| compound | system | method | remark | vacuum-level step change ΔΔE_vac (doped minus undoped, positive minus negative side of the polarisation) [eV] |
|---|---|---|---|---|
| slab model of the orthorhombic Pca21 Hf0.5Zr0.5O2 (001) surface (free-standing, 6 cation layers) | polar axis c, Hf and Zr in alternate planes, 1×2 cell, with 2 × (OH⁻ added on the positive face and H⁺ added on the negative face), doped with 2 La for Hf and 1 O vacancy per 53 Å² cell, dopants in the outermost cation layer at the polarization's positive face | r2SCAN on r2SCAN+rVV10 geometries | not checked against measurements; includes a lasting rearrangement of the host; sensitive to the arrangement of H | -0.35 |
| a free-standing (001) film of 6 cation layers cut from polar orthorhombic (Pca21) HfO2 | polar axis c, 1×2 cell, with 2 × (OH⁻ added on the positive face and H⁺ added on the negative face), doped with 1 Al for Hf and 1 F for O per 52 Å² cell, dopants in the middle layers | LDA on r2SCAN+rVV10 geometries | not checked against measurements; sensitive to the arrangement of H; its sign can depend on which middle layer the dopants took | 0.03 |